Simulation summary

Q: What does PBEsol+DMFT give for Hf₂Co₃Ni₄ (space group C2/m, monoclinic) ((010) in-plane biaxial strain of -0.8%)?
A: The largest lasting magnetic moment of any d shell in the paramagnetic regime is 0.491 μB, the largest unscreened (instantaneous) d-shell local moment is 1.502 μB and the mass enhancement factor is 1.716.

Q: What does PBEsol+DMFT give for Co2N (space group P42/mnm)?
A: The largest lasting magnetic moment of any d shell in the paramagnetic regime is 0.303 μB, the largest unscreened (instantaneous) d-shell local moment is 1.558 μB and the mass enhancement factor is 1.671.

Task: estimate the PBEsol+DMFT result for NbPtSe2Te2 (space group P-3m1).
Answer: largest lasting magnetic moment of any d shell in the paramagnetic regime 0.240 μB, largest unscreened (instantaneous) d-shell local moment 1.775 μB and mass enhancement factor 1.146

Task: estimate the PBEsol+DMFT result for CoAg (space group R3̄m, rhombohedral) (at 8 GPa).
Answer: largest lasting magnetic moment of any d shell in the paramagnetic regime 1.316 μB, largest unscreened (instantaneous) d-shell local moment 1.755 μB and mass enhancement factor 4.384

Q: What does PBEsol+DMFT give for Zr₃NiGe₂Si₂ (space group Pmm2, orthorhombic) (at 20 GPa)?
A: The largest lasting magnetic moment of any d shell in the paramagnetic regime is 0.030 μB, the largest unscreened (instantaneous) d-shell local moment is 0.962 μB and the mass enhancement factor is 1.024.

Task: estimate the PBEsol+DMFT result for La2Pd2Au3 (space group C2/m) (+1.5% biaxial strain in the (010) plane, other dimensions held).
Answer: largest lasting magnetic moment of any d shell in the paramagnetic regime 0.013 μB, largest unscreened (instantaneous) d-shell local moment 0.686 μB and mass enhancement factor 1.005

Q: What does PBEsol+DMFT give for IrNi12Ga3 (space group P4/mmm)?
A: The largest lasting magnetic moment of any d shell in the paramagnetic regime is 0.172 μB, the largest unscreened (instantaneous) d-shell local moment is 1.047 μB and the mass enhancement factor is 1.625.

Task: estimate the PBEsol+DMFT result for Ta₄Rh (space group I4/m, tetragonal).
Answer: largest lasting magnetic moment of any d shell in the paramagnetic regime 0.031 μB, largest unscreened (instantaneous) d-shell local moment 1.273 μB and mass enhancement factor 1.018